DFT results

| formula | symmetry | case | lab value | method | remark | calculated band gap [eV] |
|---|---|---|---|---|---|---|
| PbNi2O3 | Cmmm | at 2 GPa | - | DFT (r2SCAN) | - | 0.0 |
| MnGeO3 ilmenite | - | +2% uniaxial strain along [0001] | - | DFT (PBEsol) | doubtful | 1.0 |
| TaNb2VN4 | R3m | at 1.5 GPa | - | DFT (PBEsol) | - | 0.0 |
| Ge2Ga2Te5 | P-3m1 | on the lattice of Ge2Sc2Te5 | - | rVV10 | - | 0.0 |
| ordered SnS1.5Se0.5 | P3m1 | on the lattice of W2S3Se | - | vdW-DF-C09 | - | 0.0 |
| YIn2N3 | P-3m1 | - | - | hybrid DFT (HSE06) | - | 1.7 |
| Ba2SrTi3O9 | Pm | +1.2% biaxial strain in the (001) plane | - | WC | - | 1.8 |
| Te3MoO12 | R-3 | -0.5% biaxial strain in the (0001) plane | - | DFT (PBE) | - | 1.7 |
| ZrHfCN | Cm | +3% biaxial strain in the (010) plane, other dimensions held | - | DFT (r2SCAN) | - | 0.0 |
| BaSrTi2O6 | P4/mmm | +3% biaxial strain in the (001) plane | Ba0.5Sr0.5TiO3 (alloy, Pm-3m): optical gap 3.2 eV (film, spin-coated at 8000 rpm on Si(100), annealed 850 C, reflectance Tauc plot) | hybrid DFT (HSE06) | - | 3.0 |
| ZrPtS2Se2 | P3m1 | +2.25% shear strain between [0001] and [1-100] | - | PBE+rVV10L | - | 0.0 |
| ScLaSi2O7 | C2 | - | - | PBE0 | - | 7.4 |